Simulation summary

Within r²SCANh, Tl2NiTiO6 in P2_1/c is found to have a calculated band gap of 1.5 eV.